Calculated properties

r2SCAN on r2SCAN+rVV10 geometries predicts that a surface Al atom (bonded to 3 N, and to Cl of the adsorbate; 1.7 Å below the adsorbate-free surface's top heavy atom; one of 2 alike) beside intact adsorbed TiCl4 on AlN(0001) with 0.75 F per top-layer Al atom (surface coverage 1.00 nm⁻²) (remark: the slab has an unscreened polarization field; a bond of the surface opens) has an initial-state Bader charge of Al (no core hole) of 2.39 e, a Bader charge on Al in the core-hole state, including the charge of the hole of 2.62 e and a highest minus lowest initial-state Al 2p3/2 core-level shift (CLS) among like atoms of 0.07 eV.